## interstitial O in a-InGaZnO₄ at a reduced density of 5.24 g/cm³, at a site where it rests at charge 0 as a peroxide ion, with O bonded to Ga at 1.87 Å, Zn at 2.11 Å, and O bonded to Ga at 1.91 Å, In at 2.54 Å
HISS results
remark: a learned potential made the glass; not checked against measurements, and a related check on crystals missed; one site in one model
trap depth Ec − Et (2-/0): 1.65 eV
trap level Et − Ev (2-/0): 1.57 eV